Task: estimate the r2SCAN+rVV10 result for Ruddlesden-Popper Ba3Zr2O7 ((001) film at -2% biaxial strain, space group Ccce) (remark: not checked against measurements).
Answer: fraction of O character at the top of the valence band 0.98, Zr-projected weight of the conduction band edge 0.90 and Ba-projected weight of the conduction band edge 0.06

Task: estimate the r2SCAN+rVV10 result for Hf-substituted perovskite SrTiO₃ (1 Hf on Ti sites per 8 formula units) (stress-free, space group R3) (remark: not checked against measurements).
Answer: fraction of O character at the top of the valence band 0.98, Ti-projected weight of the conduction band edge 0.92 and O-projected weight of the conduction band edge 0.05